Simulation summary

Ti2Ni2SnSb (R3m, no. 160) | DFT (r2SCAN) | formation energy -0.58 eV atom⁻¹
ScCoGa4 (Cmcm, no. 63) | DFT (r2SCAN) | formation energy -0.40 eV atom⁻¹
C8H16O4 (I4, no. 79) | r2SCAN+rVV10 | formation energy -0.40 eV atom⁻¹
Ba2Cu2Ga (R-3m, no. 166) | r2SCAN+rVV10 | formation energy -0.18 eV atom⁻¹